DFT results

SrAu$_3$Sn$_2$ (space group No. 12) by PET-MAD-S 1.6 (machine-learned potential) (remark: without LO-TO splitting) => highest optical phonon frequency at Γ 169 1/cm
FrRb$_2$Br$_3$(10$\bar{1}$0) surface (space group No. 164), film 17.1 angstroms in thickness by r2SCAN+SOC (remark: doubtful: it includes the strain energy of another functional's geometry) => surface energy σ 0.3 J/m^2
L12 VIr$_3$, substitutional gold on the iridium site (Au$_{Ir}$), substitution level 1/24 by r²SCAN => a-axis length 3.818 Å, average of the 12 shortest interatomic distances from the doping site 2.744 Å, ΔV$_{atom}$/V$_{atom}$ 0.650 %
TiCoNiGa(110) surface (space group No. 216), film 8.2 angstroms in thickness by AM05 => DOS near E$_F$ (about ±0.2 eV) 0.801 states/eV per atom, maximum atom-resolved spin moment 0.002 μB
ordered Ta$_3$W$_{0.5}$Mo$_{0.5}$ (space group No. 139), neutral tungsten antisite on the molybdenum site (WMo), 32-atom simulation cell, with respect to the elemental phases by r2SCAN+SOC (remark: doubtful: it includes the strain energy of another functional's geometry) => ΔE$_f$ 0.2 eV
AgNiPtO$_4$ (space group No. 74), neutral vacant oxygen site (VO) (next to 1 Ag, 1 Ni and 2 Pt), supercell size: 28 atoms by r²SCAN => DOS near E$_F$ (about ±0.4 eV) 0.237 states/eV per atom, spin polarization near the Fermi level 57.19 %, total magnetic moment per cell 4 μB, maximum atom-resolved spin moment 1.159 μB
Pt2Ni2Cu5Al (space group C2), (100) surface, 4.2 Å film by HSE06 => calculated energy gap 0.0 eV
TlSbO4 (space group Cmmm), (100) surface, 3.4 Å film by r²SCAN => workfunction 6.4 eV